At the HSE06 level, a vacancy on the O sublattice paired with Al replacing Hf in ferroelectric orthorhombic hafnia (charge +2, spin 1/2, on the O site with 4 Hf at a mean 2.18 Å, about C1 symmetry, nucleus: Hf with 6 O at 2.00 to 2.20 Å, 3.24 Å from the atom with the most spin) (remark: the electron may be partly the host's own) shows an atomic spin population (Voronoi partitioning) of -0.004 electrons and a d-projected spin magnetization within the atom's PAW sphere of -0.003 electrons.

At the PBEsol on HSE06 geometries level, Mg on Si's site next to interstitial O in 4H-SiC (space group P63mc) (4H polytype, charge -1, spin 1/2, on the quasi-cubic site of Si, about Cs symmetry, nucleus: Si with 4 C at 1.85 to 1.89 Å, 4.46 Å from the atom with the most spin, mean of 2 alike) shows an atomic spin population (Voronoi partitioning) of 0.009 electrons.

According to r2SCAN on HSE06 geometries, a substitutional Ag impurity in diamond cubic silicon (charge +1, spin 1, about Cs symmetry, nucleus: Si with 3 Si at 2.33 to 2.36 Å and 1 Ag at 2.47 Å, 4.12 Å from the atom with the most spin, mean of 2 alike) (remark: the ground state is unsure) has an atomic spin population (Voronoi partitioning) of 0.258 electrons.

At the r2SCAN on HSE06 geometries level, Rh replacing Hf in HZO (HfZrO4) (space group Pc) (polar orthorhombic phase, Hf and Zr in alternate (001) planes, charge 0, spin 1/2, about C1 symmetry, nucleus: Hf with 7 O at 2.02 to 2.35 Å, 3.44 Å from the atom with the most spin) shows an atomic spin population (Voronoi partitioning) of 0.000 electrons.

At the HSE06 level, Ga replacing Sn paired with Ga replacing Sn in rutile tin dioxide (charge -1, spin 1/2, about Cs symmetry, nucleus: Sn with 6 O at 2.05 to 2.10 Å, 3.64 Å from the atom with the most spin) shows an atomic spin population (Voronoi partitioning) of 0.000 electrons.

At the PBEsol on HSE06 geometries level, Si replacing Al paired with Ca replacing Al in 2H-aluminum nitride (charge +1, spin 1/2, about C1 symmetry, nucleus: Si with 4 N at 1.72 to 1.79 Å, part of the defect, 5.26 Å from the atom with the most spin) shows an atomic spin population (Voronoi partitioning) of 0.000 electrons.

According to r2SCAN on HSE06 geometries, a vacancy on the La sublattice paired with Si replacing La in hexagonal lanthana (space group P-3m1) (charge -1, spin 1/2, about C1 symmetry, nucleus: La with 7 O at 2.26 to 2.93 Å, 2.51 Å from the atom with the most spin) (remark: this charge is never the stable one) has an atomic spin population (Voronoi partitioning) of -0.005 electrons.